When aqueous [Ge(C7H4O3)(OH)4]²⁻ (octahedral, singlet, ligand bound by 1 carboxyl O and 1 phenolic O; ligand, in any protonation state: salicylate) is calculated with ωB97M-V/SMD//B3LYP-D4 with no outer waters, the Wiberg bond order from Ge to the ligand's phenolic O is 0.45, the Wiberg bond order from Ge to the ligand's carboxyl O is 0.42, the lowest Wiberg bond order from Ge to hydroxide is 0.57 and the highest Wiberg bond order from Ge to hydroxide is 0.59.
We ran ωB97M-V/SMD//B3LYP-D4 with no outer waters on aqueous [Ge(C6H5O)(OH)3(H2O)] (trigonal bipyramidal, singlet, ligand bound by 1 phenolic O; ligand, in any protonation state: phenolate) and found that its Wiberg bond order from Ge to the ligand's phenolic O is 0.62, its lowest Wiberg bond order from Ge to hydroxide is 0.75, its highest Wiberg bond order from Ge to hydroxide is 0.76 and its Wiberg bond order from Ge to water is 0.25.